PBE0-D3(BJ)//ωB97X-D3(BJ) predicts that the gas-phase dissociative electron attachment e⁻ + WF5(NHtBu) → WF5⁻ + NHtBu (remark: not checked against measurements) has a 0 K thermochemical threshold energy of 0.98 eV.
B2GP-PLYP-D3(BJ)//ωB97X-D3(BJ) predicts that the gas-phase dissociative electron attachment e⁻ + CuF(NH2) → Cu(NH2) + F⁻ (remark: not checked against measurements; the double hybrid and the other functionals disagree) has a 0 K thermochemical threshold energy of 0.06 eV.
ωB97M-V//ωB97X-D3(BJ) gives the BF + I⁺ + 2e⁻ channel in the electron ionization of gas-phase BFI (remark: not checked against measurements) a 0 K thermochemical threshold energy of 11.41 eV.
r2SCAN-D4//ωB97X-D3(BJ) gives the gas-phase dissociative ionization e⁻ + SnMe2Br2 → SnMeBr2 + CH3⁺ + 2 e⁻ (remark: not checked against measurements) a 0 K thermochemical threshold energy of 12.69 eV.
PBE0-D3(BJ)//ωB97X-D3(BJ) predicts that the gas-phase ion-pair formation e⁻ + LiMe → Li⁺ + CH3⁻ + e⁻ (remark: not checked against measurements) has a 0 K thermochemical threshold energy of 7.48 eV.
r2SCAN-D4//ωB97X-D3(BJ) gives the gas-phase dissociative electron attachment e⁻ + BF3(PMe3) → BF2(PMe3)⁻ (as loosely held pieces) + F (remark: not checked against measurements) a 0 K thermochemical threshold energy of 6.68 eV.
B2GP-PLYP-D3(BJ)//ωB97X-D3(BJ) gives the process e⁻ + CF3SH → CF3 + SH⁻ (dissociative attachment, gas phase) (parent molecule: trifluoromethanethiol) (remark: not checked against measurements) a 0 K thermochemical threshold energy of 0.97 eV.
PBE0-D3(BJ)//ωB97X-D3(BJ) gives the gas-phase DEA reaction CF3OCF3 + e⁻ → CF3OCF2 + F⁻ (parent molecule: bis(trifluoromethyl) ether) (remark: not checked against measurements) a 0 K thermochemical threshold energy of 2.00 eV.
ωB97M-V//ωB97X-D3(BJ) gives the gas-phase DEA reaction ReO2F + e⁻ → ReOF + O⁻ (remark: not checked against measurements) a 0 K thermochemical threshold energy of 5.25 eV.
r2SCAN-D4//ωB97X-D3(BJ) gives the gas-phase dissociative electron attachment e⁻ + AsH2(tBu) → AsH(tBu) + H⁻ (remark: not checked against measurements) a 0 K thermochemical threshold energy of 2.35 eV.
B2GP-PLYP-D3(BJ)//ωB97X-D3(BJ) gives the gas-phase ion-pair formation e⁻ + ZrMe4 → ZrMe3⁺ + CH3⁻ + e⁻ (remark: not checked against measurements) a 0 K thermochemical threshold energy of 9.51 eV.
r2SCAN-D4//ωB97X-D3(BJ) predicts that the gas-phase ion-pair dissociation e⁻ + MoO(NH2)2 → Mo(NH2)2⁺ + O⁻ + e⁻ (remark: not checked against measurements; a ground state's spin is unsure) has a 0 K thermochemical threshold energy of 11.86 eV.
B2GP-PLYP-D3(BJ)//ωB97X-D3(BJ) predicts that the gas-phase dissociative ionization e⁻ + AlCl2(OEt) → AlCl(OEt)⁺ + Cl + 2 e⁻ (remark: not checked against measurements) has a 0 K thermochemical threshold energy of 12.20 eV.
B2GP-PLYP-D3(BJ)//ωB97X-D3(BJ) gives the gas-phase DEA reaction BBr3(CO) + e⁻ → BBr2(CO) + Br⁻ (remark: not checked against measurements) a 0 K thermochemical threshold energy of -0.53 eV.
PBE0-D3(BJ)//ωB97X-D3(BJ) predicts that the gas-phase dissociative electron attachment e⁻ + BH(OMe)2 → BH(OMe) + OCH3⁻ (remark: not checked against measurements) has a 0 K thermochemical threshold energy of 4.20 eV.
B2GP-PLYP-D3(BJ)//ωB97X-D3(BJ) gives the I-loss channel forming TeI2⁻ in DEA to gaseous TeI3 (remark: not checked against measurements) a 0 K thermochemical threshold energy of -1.98 eV.